Within r2SCAN, Pt1 Ru1 Y2 in No. 123 (remark: metallic, and in good metals electrons carry most of the heat) is found to have a B/G of 2.31, a longitudinal wave velocity of 4.46 km/s, a transverse wave speed c$_T$ of 2.33 km/s, a Debye velocity of 2.61 km/s, a T$_D$ of 285 K and a lower limit of lattice thermal conductivity of 0.68 W m⁻¹ K⁻¹.